DFT results

Q: What does LDA give for Mo6PtAg intermetallic in Pm-3, no. 200 (remark: doubtful: it includes the strain energy of another functional's geometry)?
A: The energy of formation is 0.10 eV per atom.

Task: estimate the LDA result for GaAlPN in P3m1, no. 156 (remark: doubtful: it includes the strain energy of another functional's geometry).
Answer: energy of formation -0.58 eV per atom

Task: estimate the r2SCAN result for strontium calcium lead selenide (SrCa2PbSe4) in P2/m, no. 10.
Answer: energy of formation -1.91 eV per atom

Task: estimate the r2SCAN result for Cd3Zn3S5Se in P3m1, no. 156.
Answer: energy of formation -0.86 eV per atom